First-principles data

r²SCAN gives a neutral vacancy on the vanadium sublattice (v_V) in tetragonal Hf₃Zr₂VN₆ [P4mm, #99] (48-atom supercell) (remark: not the ground state) a DOS within ~0.4 eV of E_F of 0.257 states/eV per atom, a near-E_F spin polarization of 3.86 %, a total magnetic moment per cell of 5.564 μB and a maximum atom-resolved spin moment of 1.837 μB.

r2SCAN+D3(BJ) predicts that neutral Ag on the Au site (Ag_Au) (site 2 of 2) in tetragonal Mg₂Sc₂Au₂AgZn [P4̄m2, #115] (32-atom supercell) has a DOS within ~0.4 eV of E_F of 0.490 states/eV per atom.

r²SCAN predicts that a neutral vacancy on the Se sublattice (v_Se) (site 4 of 4) in hexagonal Mo₃VSe₈ [P6̄m2, #187] (36-atom supercell) (remark: doubtful: the average over energy may be far from the value at the Fermi level itself, and can even change the other way) has a DOS within ~0.4 eV of E_F of 0.153 states/eV per atom and a near-E_F spin polarization of -15.18 %.

r²SCAN predicts that trigonal NbMoCu₂Al₈ [P312, #149] has a DOS within ~0.4 eV of E_F of 0.569 states/eV per atom.

r2SCAN+rVV10 gives a Hf-for-Ti substitution (Hf_Ti) (site 1 of 3) in rhombohedral Ti₄Ni₃ [R3̄, #148] (1 in every 16 substituted) a DOS within ~0.4 eV of E_F of 1.181 states/eV per atom.

r²SCAN gives Ag substituting for Co in L12 TaCo3 [Pm-3m] (1 in 24) a DOS within ~0.4 eV of E_F of 0.808 states/eV per atom.

LDA predicts that a Sb-for-S substitution (Sb_S) (site 2 of 6) in trigonal NbWS₃Se [P3m1, #156] (1 in every 24 substituted) (remark: doubtful: the cells may differ in a second way, such as a distortion that only some of them made, so their differences needn't come from the stated change) has a DOS within ~0.4 eV of E_F of 0.471 states/eV per atom.

optPBE-vdW predicts that TiW2NbSe8 [P-6m2] has a DOS within ~0.4 eV of E_F of 0.379 states/eV per atom.